Simulation summary

OH* on Rh(100) by rev-vdW-DF2 -> nearest-neighbour O_ads–Rh_surf distance 2.08 Å, O–H bond length in the adsorbate 0.98 Å